Crystal & Symmetry & Case & Theory & Density of electronic states g(E) within roughly 0.4 eV on either side of the Fermi level [states/eV per atom] \\
\hline
Ge₃Nb₂Zr₃ & P6₃/mcm & neutral antisite Zr on the Nb sublattice, 32-atom host supercell & HSE12 & 0.383 \\
Ag₂NbPd₉ & P4/mmm & - & rev-vdW-DF2 & 0.846 \\